Q: What does r2SCAN meta-GGA give for tetragonal UFeGa5 [P4/mmm]?
A: The shear modulus μ is 65 GPa and the modulus of elasticity is 159 GPa.